First-principles data

When SrNiTeO6 (P312) (+3.6% biaxial strain in the (0001) plane) is calculated with HSE06, the calculated Eg (direct) is 3.008 eV.